Calculated properties

B8 MgTe, (10-10) slab, 18.1 Å film by HSE -> calculated band gap 1.8 eV [measured: bulk MgTe (zincblende, F-43m): band gap = 3.4 eV (direct, low temperature)]
GaSe, neutral gallium-site vacancy in a sheet, 36-atom cell, Se-rich by LDA (remark: doubtful: it includes the strain energy of another functional's geometry) -> formation enthalpy 1.7 eV
SrHfZn<sub>2</sub> in P4/mmm by GGA-PBE -> formation energy per atom -0.1 eV/atom
Li<sub>7</sub>Sn<sub>2</sub> in Cmmm, neutral tin antisite on the lithium site (site 1 of 6), 36-atom cell by GGA-PBEsol -> average nearest-neighbor outward relaxation at the defect site 0.112 Å, maximum host-atom displacement 0.239 Å
β-Co, (0 0 1) slab, 15.6 Å film by GGA-PBEsol -> electronic DOS in a window of about ±0.2 eV centered on the Fermi energy 1.131 states/eV per atom, spin polarisation of the electronic states near the Fermi level -75.38 %, highest spin magnetic moment among all atomic sites 1.889 μ_B
ordered Sn<sub>0.75</sub>Ge<sub>0.25</sub>O<sub>2</sub> in Pmmm, aluminum at the tin position (site 2 of 3), 1 in 6 by r²SCAN -> unit cell dimension a 3.080 Å, b-axis length 6.519 Å, c-axis lattice parameter 6.663 Å, mean distance between the dopant and its 6 nearest neighbours 1.953 Å, per-atom volume change ΔV/V<sub>0</sub> -2.828 %
ordered Sn<sub>0.25</sub>Si<sub>0.25</sub>Ge<sub>0.5</sub> in I-42d, (1 1 0) slab, 8.4 Å film, hydrogen-capped by PET-OMat-S (machine-learned potential) -> surface energy γ relative to the bulk crystal and gas-phase H<sub>2</sub> 0.252 J/m2
D011 NiAl<sub>3</sub>, (0 1 0) slab, 7.3 Å film by r²SCAN -> electron work function 3.7 eV